Computed values

Task: estimate the vdW-DF-cx result for SnGeSi8C10 (Pm) (remark: doubtful: it includes the strain energy of another functional's geometry).
Answer: energy of mixing ΔE_mix (reference states: SnSi4C5 and GeSi4C5, both in space group R3m) 0.758 meV per atom